Li2CuCl3 (space group P-3m1); PBEsol; hole effective mass mh* harmonically averaged over directions 2.484 mₑ
SnPb4S3Te2 (space group I4mm, tetragonal), +3% equibiaxial strain in (001), other strain components zero; SevenNet-l3i5 (machine-learned potential); strain energy 17.60 meV per atom; half-trace of the in-plane stress tensor (compression negative) 2.877 GPa
VZn4N4 (space group P-43m, cubic); TPSS; electronic density of states near the Fermi level (within about 0.2 eV) 0.319 states/eV per atom; near-EF spin polarization 78.63 %; highest spin magnetic moment among all atomic sites 0.898 μB
ordered Ga0.75Al0.25Sb (space group Cm, monoclinic), under biaxial strain of -1.2% in the (001) plane; PBEsol; volume 28.3 A^3/atom
ZrC (space group R3m); HSE06; computed bandgap 1.27 eV
NiCdPCl (space group I-4m2, tetragonal); r2SCAN; electronic density of states near the Fermi level (within about 0.2 eV) 0.645 states/eV per atom
Al2InP3 (space group P3m1, trigonal); PBEsol; volume 22.0 A^3/atom
V2Sc2GeSi (space group P4mm, tetragonal); PET-OMat-S (machine-learned potential); formation enthalpy -0.63 eV atom⁻¹